Simulation summary

Tl2HfBr2Cl4 (C2/m, no. 12) | r2SCAN+rVV10 | calculated spin-orbit-corrected direct band-gap energy: 3.82 eV
RbTlSiSeS2 (C2/m) | r2SCAN+rVV10 | calculated spin-orbit-corrected direct band-gap energy: 2.57 eV
HgIn2ThI6 (R3, no. 146) | r2SCAN+rVV10 | calculated spin-orbit-corrected direct band-gap energy: 2.16 eV
titanite-type CaAlTaO5 | r2SCAN | calculated spin-orbit-corrected direct band-gap energy: 4.51 eV
La2AgSbS5 (Cmc21) | r2SCAN | calculated spin-orbit-corrected direct band-gap energy: 0.74 eV
CsPbAsS4 (P21) | r2SCAN+rVV10 | calculated spin-orbit-corrected direct band-gap energy: 2.09 eV
TlMgF5 (C2/c, no. 15) | r2SCAN | calculated spin-orbit-corrected direct band-gap energy: 3.88 eV
TaTeBr9 (P2_1/m, no. 11) | r2SCAN+rVV10 | calculated spin-orbit-corrected direct band-gap energy: 2.13 eV
CsHgScF6 (P312, no. 149) | r2SCAN | calculated spin-orbit-corrected direct band-gap energy: 3.90 eV
C12H12BiI3N2 (P-1, no. 2) | r2SCAN+rVV10 | calculated spin-orbit-corrected direct band-gap energy: 2.30 eV
KLiHfTe3 (P2_1/m, no. 11) | r2SCAN+rVV10 | calculated spin-orbit-corrected direct band-gap energy: 0.47 eV
Tl2Y2ZrSe6 (C2/m, no. 12) | r2SCAN+rVV10 | calculated spin-orbit-corrected direct band-gap energy: 1.64 eV